Computed values

At the BEEF-vdW level, Sc₂TaNbO₈ in P2 (remark: doubtful: it includes the strain energy of another functional's geometry) shows an excess enthalpy over a mechanical mixture of Pnc2 ScTaO₄ and Pnc2 ScNbO₄ of 1.141 meV/atom.